Computed values

Ga3AlN3P (Cm) was studied in PBEsol, where its bulk modulus equals 148 GPa.